According to rigid-ion Morse (force field), ordered Ba0.5Sr0.5ZrO3 (space group Pmm2) (remark: doubtful) has a lowest zone-center optical phonon frequency (negative if imaginary) of 75.82 cm^-1.
According to DFT (r2SCAN), Pb6 Se7 Sn1 (space group I4/mmm) (-2% uniaxial strain parallel to [001]) has a calculated bandgap energy of 0.35 eV.
According to PET-MAD-S 1.6 (machine-learned potential), HfTi3Si8 (space group C222) has a lowest zone-center optical phonon frequency (negative if imaginary) of 115.7 cm^-1.
At the DFT (LDA) level, a two-dimensional crystal of ordered PbS0.5Se0.5 (+0.5% in-plane biaxial strain) shows a mean NN distance of 2.708 Å, a z_max − z_min of the atomic positions of 2.830 Å, a minimum first-shell coordination distance d_min of S of 2.647 Å and a first-shell S bond distance (max.) of 2.945 Å.
At the MEAM (force field) level, Co3Pd (space group C2/m) (-0.75% biaxial strain in the (001) plane) shows a strain-induced change in total energy of 2.318 meV atom⁻¹ and an average of the two in-plane principal stresses (tension taken as positive) of -4.209 GPa.
According to DFT (PBE), ordered WGe0.5Si1.5 (space group Amm2) (+2% uniaxial strain parallel to [100]) (remark: doubtful: the k-mesh, or the interpolation on it, may be too coarse) has a N(E) within ~0.2 eV of EF of 0.125 states/eV per atom.
At the DFT (PBEsol) level, Ca1 O3 Ru1 (space group Imma) shows a net magnetization of 0.28 μB/atom.
According to hybrid DFT (HSE06), As2 Ba2 Mn3 O2 (space group I-4m2) (-3% [110] uniaxial strain, lateral dimensions fixed) has a calculated bandgap energy of 0.00 eV.